We ran mTASK on In$_2$BP$_3$ (I$\bar{4}$m2) (remark: doubtful) and found that its conduction-band effective mass is 0.27 m_e.

When ordered Cd$_{0.8}$Hg$_{0.2}$S$_{0.4}$Se$_{0.6}$ (Cm) is calculated with BLYP+D3, the conduction-band effective mass is 0.05 m_e.

When Ga5As4Sb (I-4) is calculated with DFT (PBEsol) (remark: doubtful: the gap is so narrow that the bands may be inverted), the conduction-band effective mass is 0.02 m_e.

We ran r2SCAN+D3(BJ) on In$_4$AlGaTe$_2$Se$_4$ (Cm) and found that its conduction-band effective mass is 0.15 m_e.

We ran DFT (r2SCAN) on Al4GaInSb4As2 (Cm, monoclinic) and found that its conduction-band effective mass is 0.08 m_e.

We ran DFT (r2SCAN) on Ca$_2$BiF (P2$_1$/c) and found that its conduction-band effective mass is 0.41 m_e.

We ran DFT (PBEsol) on BaPbHgO$_2$Br$_2$ (Cm) and found that its conduction-band effective mass is 0.69 m_e.

We ran r2SCAN+D3(BJ) on a sheet of SiSbSe3 (R-3) (2 layers) and found that its conduction-band effective mass is 0.16 m_e.

When AlGaGe2S6 (P312) is calculated with rev-vdW-DF2, the conduction-band effective mass is 0.19 m_e.

We ran r2SCAN+D3(BJ)-ATM on CuAl$_2$Se$_3$I (Cm) and found that its conduction-band effective mass is 0.21 m_e.

When MgVO$_3$ (Cmcm) is calculated with TM (remark: doubtful), the conduction-band effective mass is 2.23 m_e.

When ZrPt$_2$Se$_5$Te (Cm) is calculated with r2SCAN+D3(BJ) (remark: doubtful), the conduction-band effective mass is 1.54 m_e.

When BiNbO4 (C2/c) is calculated with HISS+SOC, the conduction-band effective mass is 1.63 m_e.

When Al$_2$InAs$_3$ (Cmc2$_1$) is calculated with DFT (r2SCAN), the conduction-band effective mass is 0.11 m_e.

When Cs2PbSn2Te4 (C2/m) is calculated with optPBE-vdW, the conduction-band effective mass is 0.34 m_e.

We ran HISS+SOC on a 2D sheet of ordered Sr$_{0.5}$Ca$_{0.5}$I$_2$ (P2/m) (number of layers: 2) (remark: doubtful) and found that its conduction-band effective mass is 0.49 m_e.